Computed values

When gaseous [Lu(OiPr)3]2 is calculated with PBE0-D3(BJ), the μ is 0.51 D, the HOMO energy, E_HOMO is -6.94 eV, the theoretical HOMO/LUMO gap, ΔE_H-L is 6.35 eV, the ZPE is 1538.7 kJ/mol, the molar entropy under standard conditions of pressure, 298 K is 994 J/(mol K) and the wavenumber of the strongest IR-active mode in the harmonic approximation is 1218 1/cm.
We ran PBE0-D3(BJ) on gaseous Fe(CO)4(PEt3) and found that its μ is 5.48 D, its HOMO energy, E_HOMO is -6.38 eV, its theoretical HOMO/LUMO gap, ΔE_H-L is 5.89 eV, its ZPE is 622.4 kJ/mol, its molar entropy under standard conditions of pressure, 298 K is 597 J/(mol K) and its wavenumber of the strongest IR-active mode in the harmonic approximation is 2043 1/cm.
When gaseous SiMe3(OMe) (name: methoxytrimethylsilane) is calculated with ωB97M-V without VV10//ωB97X-D3(BJ), the molecular dipole moment is 1.03 D.
When gaseous Ni(CO)3(NH3) (name: amminetricarbonylnickel) is calculated with ωB97M-V without VV10//ωB97X-D3(BJ), the molecular dipole moment is 4.73 D.
When gaseous [Ga(OtBu)3]2 is calculated with PBE0-D3(BJ), the μ is 0.01 D, the HOMO energy, E_HOMO is -7.19 eV, the theoretical HOMO/LUMO gap, ΔE_H-L is 6.86 eV, the ZPE is 1990.2 kJ/mol, the molar entropy under standard conditions of pressure, 298 K is 1019 J/(mol K) and the wavenumber of the strongest IR-active mode in the harmonic approximation is 3132 1/cm.
We ran PBE0-D3(BJ) on gaseous Ge(tBu)4 and found that its μ is 0.00 D, its HOMO energy, E_HOMO is -6.95 eV, its theoretical HOMO/LUMO gap, ΔE_H-L is 6.74 eV, its ZPE is 1285.3 kJ/mol, its molar entropy under standard conditions of pressure, 298 K is 621 J/(mol K) and its wavenumber of the strongest IR-active mode in the harmonic approximation is 3019 1/cm.
We ran PBE0-D3(BJ) on gaseous MoCl6 and found that its μ is 0.01 D, its HOMO energy, E_HOMO is -9.11 eV, its theoretical HOMO/LUMO gap, ΔE_H-L is 3.33 eV, its ZPE is 21.2 kJ/mol, its molar entropy under standard conditions of pressure, 298 K is 411 J/(mol K) and its wavenumber of the strongest IR-active mode in the harmonic approximation is 393 1/cm.
We ran ωB97X-D3(BJ) on gaseous Ir(SiH3)2Cl(CO)2 and found that its molecular dipole moment is 2.38 D.
When gaseous WF5(NHMe) (name: pentafluoro(methylamido)tungsten) is calculated with ωB97M-V without VV10//ωB97X-D3(BJ), the molecular dipole moment is 4.76 D.
When an isolated Kr⁰–Xe⁰ atom pair (lowest-lying state found, taken as positive with the positive pole at Xe) is calculated with scalar-relativistic r2SCAN, the dipole moment with the atoms 2.2 Å apart is -1.09 D, the dipole moment with the atoms 2.4 Å apart is -0.74 D, the dipole moment with the atoms 2.6 Å apart is -0.49 D, the dipole moment with the atoms 2.8 Å apart is -0.32 D, the dipole moment with the atoms 3 Å apart is -0.21 D and the dipole moment with the atoms 3.25 Å apart is -0.12 D.
We ran scalar-relativistic r2SCAN on an isolated F⁰–Hg⁰ atom pair (lowest-lying state found, taken as positive with the positive pole at Hg) and found that its dipole moment with the atoms 2 Å apart is 2.77 D.
When an isolated pair of neutral V and Br atoms (lowest electronic state found, positive if the Br end is positive) is calculated with scalar-relativistic r2SCAN, the dipole moment with the atoms 0.25 Å apart is 0.92 D, the dipole moment with the atoms 0.3 Å apart is 1.11 D, the dipole moment with the atoms 0.35 Å apart is 1.93 D, the dipole moment with the atoms 0.4 Å apart is 0.38 D, the dipole moment with the atoms 0.45 Å apart is 0.73 D and the dipole moment with the atoms 0.5 Å apart is 1.22 D.
When gaseous TiBr(NMe2)3 is calculated with PBE0-D3(BJ), the μ is 3.72 D, the HOMO energy, E_HOMO is -6.58 eV, the theoretical HOMO/LUMO gap, ΔE_H-L is 5.70 eV, the ZPE is 647.1 kJ/mol, the molar entropy under standard conditions of pressure, 298 K is 550 J/(mol K) and the wavenumber of the strongest IR-active mode in the harmonic approximation is 2984 1/cm.
We ran rev-vdW-DF2 on gaseous FeRu2(CO)12 (from the crystal with space group Aea2, 4 formula units per primitive cell) and found that its molecular dipole moment is 1.69 D, its mean Fe-C bond length is 1.786 angstrom, its mean Ru-C bond length is 1.932 angstrom, its mean Fe-Ru bond length is 2.770 angstrom and its mean Ru-Ru bond length is 2.835 Å.
We ran rev-vdW-DF2 on gaseous Ta(C5Me5)(CH2tBu)2(NtBu) (CH2tBu has SMILES CC(C)(C)[CH2-]) (from the crystal with space group P21/c, 4 formula units per primitive cell) and found that its molecular dipole moment is 3.14 D, its mean Ta-N bond length is 1.802 angstrom and its mean Ta-C bond length is 2.413 angstrom.
We ran scalar-relativistic r2SCAN on an isolated pair of neutral Na and Kr atoms (lowest electronic state found, positive if the Kr end is positive) and found that its dipole moment with the atoms 0.2 Å apart is -0.44 D, its dipole moment with the atoms 0.25 Å apart is -0.21 D, its dipole moment with the atoms 0.3 Å apart is 0.47 D, its dipole moment with the atoms 0.35 Å apart is 2.35 D, its dipole moment with the atoms 0.4 Å apart is 2.79 D and its dipole moment with the atoms 0.45 Å apart is 3.12 D.
We ran rev-vdW-DF2 on gaseous Ti(C13H21)(Me)3 (C13H21 has SMILES CC(C)(C)c1cc[c-](C(C)(C)C)c1) (from the crystal with space group P21/c, 4 formula units per primitive cell, hypothetical packing copied from the Hf analogue) and found that its molecular dipole moment is 1.80 D and its mean Ti-C bond length is 2.287 angstrom.
We ran scalar-relativistic r2SCAN on an isolated Ti⁰–Pb⁰ atom pair (lowest-lying state found, taken as positive with the positive pole at Pb) and found that its dipole moment with the atoms 0.7 Å apart is -2.66 D, its dipole moment with the atoms 0.8 Å apart is -2.47 D, its dipole moment with the atoms 0.9 Å apart is -2.65 D, its dipole moment with the atoms 1 Å apart is -3.23 D, its dipole moment with the atoms 1.1 Å apart is -5.83 D and its dipole moment with the atoms 1.2 Å apart is -6.41 D.
When an isolated O⁰–Tc⁰ atom pair (lowest-lying state found, taken as positive with the positive pole at Tc) is calculated with scalar-relativistic r2SCAN, the dipole moment with the atoms 0.45 Å apart is -1.93 D, the dipole moment with the atoms 0.5 Å apart is -2.98 D, the dipole moment with the atoms 0.6 Å apart is -4.78 D, the dipole moment with the atoms 0.7 Å apart is -3.94 D, the dipole moment with the atoms 0.8 Å apart is -3.73 D and the dipole moment with the atoms 0.9 Å apart is -3.33 D.
We ran ωB97X-D3(BJ) on gaseous RhHCpCl and found that its molecular dipole moment is 6.14 D.
When gaseous MoEt (name: ethylmolybdenum) is calculated with ωB97M-V without VV10//ωB97X-D3(BJ), the molecular dipole moment is 1.62 D.
When an isolated Mg⁰–K⁰ atom pair (lowest-lying state found, taken as positive with the positive pole at K) is calculated with scalar-relativistic r2SCAN, the dipole moment with the atoms 1.5 Å apart is 5.72 D, the dipole moment with the atoms 1.6 Å apart is 5.87 D, the dipole moment with the atoms 1.8 Å apart is 6.11 D, the dipole moment with the atoms 2 Å apart is 6.22 D, the dipole moment with the atoms 2.2 Å apart is 6.26 D and the dipole moment with the atoms 2.4 Å apart is 6.31 D.
When an isolated Sr⁰–Xe⁰ atom pair (lowest-lying state found, taken as positive with the positive pole at Xe) is calculated with scalar-relativistic r2SCAN, the dipole moment with the atoms 3.75 Å apart is 2.22 D, the dipole moment with the atoms 4 Å apart is 1.65 D and the dipole moment with the atoms 4.4 Å apart is 0.92 D.
When gaseous SiH3(CF3) is calculated with PBE0-D3(BJ), the μ is 2.19 D, the HOMO energy, E_HOMO is -9.66 eV, the theoretical HOMO/LUMO gap, ΔE_H-L is 9.44 eV, the ZPE is 101.7 kJ/mol, the molar entropy under standard conditions of pressure, 298 K is 313 J/(mol K) and the wavenumber of the strongest IR-active mode in the harmonic approximation is 1129 1/cm.
We ran scalar-relativistic r2SCAN on an isolated Si⁰–Ru⁰ atom pair (lowest-lying state found, taken as positive with the positive pole at Ru) and found that its dipole moment with the atoms 1.8 Å apart is 0.87 D and its dipole moment with the atoms 2 Å apart is 1.21 D.
We ran ωB97M-V without VV10//ωB97X-D3(BJ) on gaseous HfCl(NMe2) (name: chloro(dimethylamido)hafnium) (remark: the spin-orbit correction may lower a closed shell slightly too much) and found that its molecular dipole moment is 3.59 D.
We ran ωB97X-D3(BJ) on gaseous W(SiH2ClO)ClF4 and found that its molecular dipole moment is 3.24 D.
We ran scalar-relativistic r2SCAN on an isolated C⁰–Na⁰ atom pair (lowest-lying state found, taken as positive with the positive pole at Na) and found that its dipole moment with the atoms 0.7 Å apart is -0.54 D, its dipole moment with the atoms 0.8 Å apart is 6.21 D, its dipole moment with the atoms 0.9 Å apart is 6.27 D, its dipole moment with the atoms 1 Å apart is 6.22 D, its dipole moment with the atoms 1.1 Å apart is 6.11 D and its dipole moment with the atoms 1.2 Å apart is 5.95 D.
When gaseous Te(OH)(OMe) (name: hydroxo(methoxo)tellurium) is calculated with ωB97M-V without VV10//ωB97X-D3(BJ), the molecular dipole moment is 0.39 D.
When gaseous [Lu(NEt2)3]2 is calculated with PBE0-D3(BJ), the μ is 0.85 D, the HOMO energy, E_HOMO is -5.26 eV, the theoretical HOMO/LUMO gap, ΔE_H-L is 4.95 eV, the ZPE is 2176.4 kJ/mol, the molar entropy under standard conditions of pressure, 298 K is 1119 J/(mol K) and the wavenumber of the strongest IR-active mode in the harmonic approximation is 2924 1/cm.
When gaseous LaOCl (name: chlorooxolanthanum) is calculated with ωB97M-V without VV10//ωB97X-D3(BJ), the molecular dipole moment is 8.08 D.
When gaseous Cu(hfac)(vtms) (name: (hexafluoroacetylacetonato)(vinyltrimethylsilane)copper) is calculated with ωB97M-V without VV10//ωB97X-D3(BJ), the molecular dipole moment is 3.88 D.